compound & symmetry & system & functional & remark & core-level Zn 2p binding-energy shift (relative to the perfect crystal) [eV] & initial-state part of the Zn 2p shift (relative to the perfect crystal) [eV] & final-state (screening) part of the Zn 2p shift (relative to the perfect crystal) [eV] \\
\hline
indium gallium zinc oxide InGaZnO4 & P2/m & vacancy–Zn defect pair (Vac_O–Zn_Ga), Ga and Zn ordered in rows, charge -1, on the O site with 2 Ga at 1.88 to 2.15 Å and 2 Zn at 1.97 Å, atom: Zn with 4 O at 2.04 to 2.21 Å, part of the defect & r2SCAN ΔSCF & such values missed their lab check, which had only other elements & -0.47 & 0.13 & -0.60 \\